HSE06 on r²SCAN+rVV10 geometries gives a free-standing (101) film of 5 cation layers cut from polar orthorhombic (Pca21) Hf0.5Zr0.5O2 (polar axis c, Hf and Zr in alternate planes, bare) (remark: not checked against measurements; it may have no barrier to the lower form; only metastable) a vacuum level on the side the polarization points toward minus that on the opposite side of -1.08 eV.
PBEsol on r²SCAN+rVV10 geometries predicts that a freestanding (011)-oriented ZrO2 thin film 8 cation layers thick, cut from the ferroelectric orthorhombic Pca2_1 phase (polar c axis, 38 Å² surface cell with 3 H2O adsorbed per face and 1 H⁺ moved from the P+ face to the P− face) (remark: not checked against measurements; some molecules are loosely bound and turn easily; sensitive to the arrangement of H) has a vacuum level on the side the polarization points toward minus that on the opposite side of -0.27 eV.
HSE06 on r²SCAN+rVV10 geometries gives a freestanding (001)-oriented HfO2 thin film 8 cation layers thick, cut from the ferroelectric orthorhombic Pca2_1 phase (polar c axis, 26 Å² surface cell with 2 H2O adsorbed per face and 1 H⁺ moved from the P+ face to the P− face) (remark: not checked against measurements; sensitive to the arrangement of H) a vacuum level on the side the polarization points toward minus that on the opposite side of 1.09 eV.